monoclinic Ag3 Au1 Mg2 Sr2 Zn2 (C2, monoclinic); PBEsol; atomic volume: 22.1 Å3/atom
monoclinic Ca1 O9 Sn4 (C2, monoclinic); rigid-ion Morse (force field) (remark: doubtful: it relaxed to a cell whose proportions differ from the given one's by over 8%); atomic volume: 16.0 Å3/atom
monoclinic O1 Sc6 Zr2 (C2/m, monoclinic); PBEsol; atomic volume: 20.4 Å3/atom
cubic Ag1 Zn1 Zr6 (Pm-3, cubic); r2SCAN; atomic volume: 21.0 Å3/atom